DFT results

Task: estimate the WC result for the (110) surface of K (space group Im-3m) (14.9 Å film).
Answer: density of states within about 0.2 eV of the Fermi energy 0.898 states/eV per atom

Q: What does LDA (VWN) give for the point defect Ru_Ir in IrCu6Al (space group P4/mmm, #123) (1 in 4)?
A: The density of states within about 0.4 eV of the Fermi energy is 0.381 states/eV per atom.